Simulation summary

| Compound | Symmetry | Functional | Mean atomic volume [Å3/atom] |
|---|---|---|---|
| LaAl | Cmcm | HSE06 | 27 |